Calculated properties

Calculations on a (110)-oriented surface of zinc-blende InN (7.1-Å-thick slab) with RPBE yield a valence band maximum below the vacuum level of 5.10 eV. With DFT-PBE, we obtain for the (001) surface of rock-salt InP (Fm-3m) (8.2 Å film) a surface formation energy of 0.40 J m-2. In the lab, InP (F-43m) shows a surface energy of 0.86 J/m² ((110) face, fracture surface energy). With DFT-PBE, we obtain for Ni3Au2 (R-3m) an electronic density of states near the Fermi level (within about 0.2 eV) of 1.328 states/eV per atom, a spin polarization around the Fermi energy of -71.72 % and a largest local spin magnetic moment μ_spin of 0.631 Bohr magnetons. With DFT-PBEsol, we obtain for tetragonal KNaGa2Te4 (I422, tetragonal) a bulk modulus K of 23 GPa. With DFT-HSE06, we obtain for a neutral missing N atom (site 2 of 4) in monoclinic Si2GeN4 (P2_1/m, monoclinic) (cell size N_atoms = 28) a calculated largest gap near EF of 2.114 eV and a calculated ε(lowest unoccupied) − ε(highest occupied) of 0.000 eV. Calculations on tetragonal TiRuO4 (P-42_1m, tetragonal) with MACE-MPA-0 (machine-learned potential) yield an elastic stiffness constant C44 of 76.70 GPa and a ν_VRH of 0.356. With PBE+D3(BJ), we obtain for TaZrSe4 (C2/c) a mean nearest-neighbour (NN) distance of zirconium for a coordination number of 6 of 2.673 angstrom. Calculations on Mg5HgSTeSe4 (Cm) with DFT-PBE (remark: doubtful: it includes the strain energy of another functional's geometry) yield a mixing energy relative to Mg5HgSTe5 and Mg5HgSSe5 in the Cm structure of 22.18 meV per atom. Calculations on a neutral interstitial H atom in cubic VGe3 (Pm-3n, cubic) (cell size N_atoms = 32) with DFT-r2SCAN yield an electronic density of states near the Fermi level (within about 0.4 eV) of 0.477 states/eV per atom, a spin polarization around the Fermi energy of -14.02 %, a total spin magnetic moment of the cell of 13.98 Bohr magnetons and a largest local spin magnetic moment μ_spin of 1.667 Bohr magnetons. Calculations on W substituting for Ta in TaNb2N3 (Amm2) (1 in 5) with optB88-vdW yield an electronic density of states near the Fermi level (within about 0.4 eV) of 0.095 states/eV per atom. Calculations on orthorhombic TiVSi4 (F222, orthorhombic) with SevenNet-0 (machine-learned potential) yield a Hill-averaged shear modulus GH of 59.12 GPa and an isotropic Young's modulus in the Voigt–Reuss–Hill (VRH) scheme of 158.7 GPa. Calculations on a (001)-oriented surface of tetragonal GeO2 (7.2-Å-thick slab) with DFT-PBE yield a valence band maximum below the vacuum level of 6.78 eV.